[r2SCAN+rVV10] Tl8SeI3Cl3 (space group R-3m): closest Tl–Se contact distance = 3.10 Å, closest Tl–Cl contact distance = 3.17 Å, closest Tl–I contact distance = 3.45 Å
[DFT (r2SCAN)] cubic SrZrO3 (space group Pm-3m): closest Zr–O contact distance = 2.07 Å, closest Sr–O contact distance = 2.93 Å
[DFT (r2SCAN)] Y2Pt4Ga5 (space group Fmmm): occupation n_4p per Ga atom = 2.3, gallium 4p band centre (filled states only, Fermi level at zero) = -4.07 eV
[r2SCAN+rVV10] Sr2PbBiP (space group P21/m): calculated smallest same-k valence-to-conduction gap with SOC = 0.31 eV
[DFT (r2SCAN)] Y8SiSe4S3 (space group R-3m): interband contribution to ε2 at 0.5 eV = 43, interband contribution to ε2 at 0.75 eV = 12, interband contribution to ε2 at 1 eV = 17, interband contribution to ε2 at 1.25 eV = 11, interband contribution to ε2 at 1.5 eV = 6.4, interband contribution to ε2 at 2 eV = 3.5
[DFT (r2SCAN)] V3Ir2Ga3 (space group P-62m): total magnetic moment per atom = 0.00 Bohr magnetons per atom
[r2SCAN+rVV10] RuBi4 (space group P4/nbm) (remark: metallic, and in good metals electrons carry most of the heat): B/G = 2.69, longitudinal sound velocity = 2.98 km/s, transverse sound velocity = 1.49 km/s, mean sound velocity vm = 1.67 km/s, Debye temperature (ΘD) = 166 K, κ_min = 0.37 W/(m K)
[DFT (r2SCAN)] Ti2TaAuC (space group P4/mmm): ratio of absorption cross-section to particle volume for a small sphere suspended in water at wavelengths of 400 to 700 nm = 13 μm²/μm³, ratio of absorption cross-section to particle volume for a small sphere suspended in water at wavelengths of 700 to 1350 nm = 4.4 μm²/μm³
[DFT (r2SCAN)] Mn2ZrSe4 (space group P4122): V/N = 24.2 A^3/atom
[DFT (r2SCAN)] BaRh12B6 (space group R-3m): ratio of absorption cross-section to particle volume for a small sphere suspended in water at wavelengths of 400 to 700 nm = 14 μm²/μm³, ratio of absorption cross-section to particle volume for a small sphere suspended in water at wavelengths of 700 to 1350 nm = 4.8 μm²/μm³
[DFT (r2SCAN)] LaFeNiP2 (space group I-4m2): average Bader charge of La = 1.56 e, average Bader charge of Fe = 0.45 e, average Bader charge of Ni = 0.01 e, average Bader charge of P = -1.01 e
[DFT (r2SCAN)] Nb14VGa (space group P4/mmm): rigidity modulus = 32.2 GPa, Young's modulus = 90.6 GPa, Poisson ratio = 0.41, D_calc = 8.36 g/cm^3, B = 166 GPa, universal anisotropy index (5G_V/GR + KV/KR − 6) = 0.95
[DFT (r2SCAN)] SrBi2O6 (space group P-31m): VB1–VB2 splitting = 0.08 eV
[DFT (r2SCAN)] W2Mo (space group P-3m1): unscreened intraband plasma energy = 7.78 eV, lowest plasmon excitation energy = 10.66 eV, solar absorptivity of the opaque material = 37 %, T_vis of a 10 nm film = 16 %, width of the photon-energy range with hyperbolic dispersion = 0.00 eV, ⟨ε2^inter⟩ (800–2500 nm) = 20
[r2SCAN+rVV10] K2PbNp3S8 (space group R3m): ⟨V_Bader⟩(K) = 22.3 Å3, ⟨V_Bader⟩(Pb) = 33.8 Å3, ⟨V_Bader⟩(Np) = 19.4 Å3, ⟨V_Bader⟩(S) = 34.8 Å3
[DFT (r2SCAN)] Dy5Si3B (space group P63/mcm): ρ × λ (worst axis) = 47.2 ×10⁻¹⁶ Ω m²
[DFT (r2SCAN)] La2MgIr2Al (space group Ibam): reflectance (λ = 450 nm) = 53 %, reflectance (λ = 550 nm) = 47 %, reflectance (λ = 633 nm) = 54 %, reflectance (λ = 650 nm) = 56 %
[DFT (r2SCAN)] Hf6NiTe2 (space group P-62m): Hf 5d PDOS at EF (states/eV/Hf atom) = 0.54, Ni 3d PDOS at EF (states/eV/Ni atom) = 0.35, Te 5s PDOS at EF (states/eV/Te atom) = 0.011, Te 5p PDOS at EF (states/eV/Te atom) = 0.031
[DFT (r2SCAN)] Ho3Cu4Sn4 (space group C2/m): Ho 5d PDOS at EF (states/eV/Ho atom) = 0.35, Cu 3d PDOS at EF (states/eV/Cu atom) = 0.065, Sn 5s PDOS at EF (states/eV/Sn atom) = 0.011, Sn 5p PDOS at EF (states/eV/Sn atom) = 0.17
[DFT (r2SCAN)] Ca2MgPt4Zn3 (space group P-4m2): Vzz(Ca) = 0.74 ×10²¹ V/m², ηQ(Ca) = 0.08, absolute value of the nuclear quadrupole coupling constant of calcium = 0.727 MHz, highest NQR transition frequency for Ca = 0.156 MHz, Vzz(Mg) = 0.27 ×10²¹ V/m², ηQ(Mg) = 0.00
[DFT (r2SCAN)] Zr5SiBi3 (space group P63/mcm): occupation n_4d per Zr atom = 3.3, zirconium 4d band centre (filled states only, Fermi level at zero) = -2.32 eV, occupation n_3p per Si atom = 2.9, silicon 3p band centre (filled states only, Fermi level at zero) = -3.35 eV, occupation n_6s per Bi atom = 1.6, bismuth 6s band centre (filled states only, Fermi level at zero) = -12.08 eV
[r2SCAN+rVV10] CuZnCl3 (space group C2/m): conduction-band mass along the layers = 0.38 m_0, DOS effective mass md* of the conduction band = 0.40 m_0, effective DOS Nc (T = 300 K) = 6.4e+18 per cm³, splitting between the lowest and second-lowest conduction bands = 1.06 eV, effective mass of holes = 4.6 m_0, in-plane hole effective mass = 3.1 m_0
[r2SCAN+rVV10] SnGe2As4 (space group P-42m): rigidity modulus = 30.5 GPa, Young's modulus = 76.7 GPa, Poisson ratio = 0.26, D_calc = 5.44 g/cm^3, B = 52.9 GPa, universal anisotropy index (5G_V/GR + KV/KR − 6) = 0.49
[r2SCAN+U] FeSc2TiO6 (space group P1): hydrostatic pressure coefficient of the energy gap = -15.8 meV/GPa, calculated hydrostatic deformation potential of the gap (dE_g/dlnV) = 2.82 eV, calculated hydrostatic deformation potential of the lowest direct gap (dE/d ln V) = 2.68 eV, d ln μ/d ln V of the magnetic moment μ = 0.01, B = 179 GPa